DFT results

polar orthorhombic (Pca21) HfO2, (101) film at -1% biaxial strain by r2SCAN+rVV10 → Q_Bader(Hf), mean 2.73 e, Q_Bader(O), mean -1.36 e
monoclinic Hf₀.₅Zr₀.₅O₂ (P21/c), polar-phase (111) in-plane lattice, ε∥ = +1%, this phase in its lowest-energy epitaxial orientation, single quasirandom Hf₁₆Zr₁₆O₆₄ supercell by r2SCAN+rVV10 → Q_Bader(Hf), mean 2.72 e, Q_Bader(Zr), mean 2.68 e, Q_Bader(O), mean -1.35 e